Computed values

DFT (PBE) gives orthorhombic Co$_{2}$Cu$_{3}$ in Immm (remark: doubtful: it includes the strain energy of another functional's geometry) an energy of formation of 0.19 eV/atom.
DFT (PBEsol) predicts that a neutral Sn-on-Te antisite in tetragonal SnTe$_{2}$ (tin ditelluride) in I4$_{1}$/amd (24-atom cell, Te-rich growth conditions) has a defect formation energy of 0.04 eV.
DFT (PBEsol) predicts that a Ge substitutional on Sb (site 1 of 2) in a sheet of ScBiSb$_{2}$Te$_{6}$ (on 1 of 4 sublattice sites) has a lattice constant a of 4.170 Å, a lattice constant b of 7.312 Å, a height between the outermost atoms of 7.274 Å, a mean distance from the doped site to its 6 nearest neighbours of 2.935 Å and a change in area per atom of -1.858 %.
DFT-LDA predicts that monoclinic PdCo$_{3}$Ni$_{3}$AgIn$_{4}$ in Pm (remark: doubtful: it includes the strain energy of another functional's geometry) has an energy of formation of 0.20 eV/atom.
r2SCAN meta-GGA gives the hexagonal LaAgO$_{2}$(11$\bar{2}$0) surface in P6$_{3}$/mmc (5.8 Å thick film) (remark: doubtful: it includes the strain energy of another functional's geometry) a surface energy of 0.82 J/m2.
PET-OMAD-S (machine-learned potential) gives Zr substituting for Nb (site 4 of 4) in Nb6AsP5 in C2 (1 in 30) a substitution energy of -0.41 eV.
MS2 predicts that trigonal GeCSi$_{2}$O$_{8}$ in P3 (remark: doubtful: it includes the strain energy of another functional's geometry) has an energy of mixing from GeSiO4 and CSiO4 in the P321 structure of -73.07 meV/atom.
DFT (PBEsol) predicts that a Rb substitutional on Cs in elpasolite cesium lithium yttrium chloride (on 1 of 8 sublattice sites) has a substitution energy of 0.22 eV.
DFT (PBE) predicts that a neutral N monovacancy (site 2 of 3) in orthorhombic ZrTi$_{7}$N$_{4}$ in Amm2 (24-atom supercell, elemental reference states) has a defect formation energy of 4.18 eV.
MACE-MPA-0 (machine-learned potential) predicts that hexagonal ZrWC$_{2}$ in P$\bar{6}$m2 has a volume of 11.6 Å³/atom.
DFT (PBE) gives the zinc blende aluminum antimonide(110) surface (10.9 Å thick film) an electron affinity of 4.34 eV. Experiment gives the (110) surface of AlSb (F-43m) an electron affinity of 3.65 eV (single crystal, (110) face, photoelectric threshold minus gap).
DFT-LDA predicts that trigonal SnSi$_{2}$CGe$_{2}$ in P3m1 (remark: doubtful) has an elastic constant C44 of 53.73 GPa, a Poisson's ratio (Hill average) of 0.262, a Vickers hardness (empirical estimate) of 8.344 GPa, a longitudinal speed of sound in a polycrystal of 5.935 km/s, a transverse speed of sound in a polycrystal of 3.369 km/s and an elastic Debye temperature of 418.8 K.